Calculated properties

When Th<sub>3</sub>Pd<sub>3</sub>Au (R-3) is calculated with PBE, the smallest principal value of the plasma frequency tensor is 2.02 eV, the free-carrier plasma frequency along the direction where it is highest is 2.55 eV, the v<sub>F</sub> (rms) is 2.20 10⁵ m/s, the resistivity–MFP product is 24.2 10⁻¹⁶ Ω m², the ρ × λ (best axis) is 19.6 10⁻¹⁶ Ω m² and the resistivity times electron mean free path along the axis where the product is largest is 27.4 10⁻¹⁶ Ω m². When CsRbAu (Cmcm) is calculated with r2SCAN, the smallest principal value of the plasma frequency tensor is 1.76 eV, the free-carrier plasma frequency along the direction where it is highest is 2.78 eV, the v<sub>F</sub> (rms) is 4.45 10⁵ m/s, the resistivity–MFP product is 47.4 10⁻¹⁶ Ω m², the ρ × λ (best axis) is 34.5 10⁻¹⁶ Ω m² and the resistivity times electron mean free path along the axis where the product is largest is 60.5 10⁻¹⁶ Ω m². We ran PBE on L12 TiCo<sub>3</sub> and found that its smallest principal value of the plasma frequency tensor is 4.67 eV, its free-carrier plasma frequency along the direction where it is highest is 4.67 eV, its v<sub>F</sub> (rms) is 2.98 10⁵ m/s, its resistivity–MFP product is 8.1 10⁻¹⁶ Ω m², its ρ × λ (best axis) is 8.1 10⁻¹⁶ Ω m² and its resistivity times electron mean free path along the axis where the product is largest is 8.1 10⁻¹⁶ Ω m². We ran PBE on Ba<sub>4</sub>CdSi<sub>6</sub> (P-6m2) and found that its smallest principal value of the plasma frequency tensor is 1.65 eV, its free-carrier plasma frequency along the direction where it is highest is 2.33 eV, its v<sub>F</sub> (rms) is 3.34 10⁵ m/s, its resistivity–MFP product is 47.6 10⁻¹⁶ Ω m², its ρ × λ (best axis) is 31.4 10⁻¹⁶ Ω m² and its resistivity times electron mean free path along the axis where the product is largest is 64.2 10⁻¹⁶ Ω m². We ran r2SCAN on LiHfSiAs (P4/nmm) and found that its smallest principal value of the plasma frequency tensor is 1.60 eV, its free-carrier plasma frequency along the direction where it is highest is 4.31 eV, its v<sub>F</sub> (rms) is 7.38 10⁵ m/s, its resistivity–MFP product is 28.8 10⁻¹⁶ Ω m², its ρ × λ (best axis) is 21.1 10⁻¹⁶ Ω m² and its resistivity times electron mean free path along the axis where the product is largest is 104.4 10⁻¹⁶ Ω m². When TiCoIrBe (F-43m) is calculated with r2SCAN, the smallest principal value of the plasma frequency tensor is 1.18 eV, the free-carrier plasma frequency along the direction where it is highest is 1.18 eV, the v<sub>F</sub> (rms) is 3.05 10⁵ m/s, the resistivity–MFP product is 119.1 10⁻¹⁶ Ω m², the ρ × λ (best axis) is 119.1 10⁻¹⁶ Ω m² and the resistivity times electron mean free path along the axis where the product is largest is 119.1 10⁻¹⁶ Ω m². We ran r2SCAN on CrB-type NbB (Cmcm) and found that its smallest principal value of the plasma frequency tensor is 4.20 eV, its free-carrier plasma frequency along the direction where it is highest is 5.28 eV, its v<sub>F</sub> (rms) is 6.82 10⁵ m/s, its resistivity–MFP product is 14.4 10⁻¹⁶ Ω m², its ρ × λ (best axis) is 12.7 10⁻¹⁶ Ω m² and its resistivity times electron mean free path along the axis where the product is largest is 19.0 10⁻¹⁶ Ω m². We ran r2SCAN on PaAs (Fm-3m) and found that its smallest principal value of the plasma frequency tensor is 2.44 eV, its free-carrier plasma frequency along the direction where it is highest is 2.44 eV, its v<sub>F</sub> (rms) is 2.58 10⁵ m/s, its resistivity–MFP product is 25.1 10⁻¹⁶ Ω m², its ρ × λ (best axis) is 25.1 10⁻¹⁶ Ω m² and its resistivity times electron mean free path along the axis where the product is largest is 25.1 10⁻¹⁶ Ω m². When Lu<sub>2</sub>Rh<sub>2</sub>Pb (Cmmm) is calculated with PBEsol, the smallest principal value of the plasma frequency tensor is 4.47 eV, the free-carrier plasma frequency along the direction where it is highest is 5.31 eV, the v<sub>F</sub> (rms) is 5.70 10⁵ m/s, the resistivity–MFP product is 12.6 10⁻¹⁶ Ω m², the ρ × λ (best axis) is 11.5 10⁻¹⁶ Ω m² and the resistivity times electron mean free path along the axis where the product is largest is 13.8 10⁻¹⁶ Ω m². We ran PBEsol on Ti<sub>2</sub>Ni<sub>4</sub>P<sub>3</sub> (Amm2) and found that its smallest principal value of the plasma frequency tensor is 2.30 eV, its free-carrier plasma frequency along the direction where it is highest is 2.70 eV, its v<sub>F</sub> (rms) is 2.40 10⁵ m/s, its resistivity–MFP product is 20.8 10⁻¹⁶ Ω m², its ρ × λ (best axis) is 19.3 10⁻¹⁶ Ω m² and its resistivity times electron mean free path along the axis where the product is largest is 21.7 10⁻¹⁶ Ω m². We ran r2SCAN on RaSr (Pm-3m) and found that its smallest principal value of the plasma frequency tensor is 2.30 eV, its free-carrier plasma frequency along the direction where it is highest is 2.30 eV, its v<sub>F</sub> (rms) is 3.14 10⁵ m/s, its resistivity–MFP product is 33.3 10⁻¹⁶ Ω m², its ρ × λ (best axis) is 33.3 10⁻¹⁶ Ω m² and its resistivity times electron mean free path along the axis where the product is largest is 33.3 10⁻¹⁶ Ω m². When SrPdSi (P2<sub>1</sub>3) is calculated with r2SCAN, the smallest principal value of the plasma frequency tensor is 2.58 eV, the free-carrier plasma frequency along the direction where it is highest is 2.58 eV, the v<sub>F</sub> (rms) is 5.50 10⁵ m/s, the resistivity–MFP product is 41.1 10⁻¹⁶ Ω m², the ρ × λ (best axis) is 41.1 10⁻¹⁶ Ω m² and the resistivity times electron mean free path along the axis where the product is largest is 41.1 10⁻¹⁶ Ω m².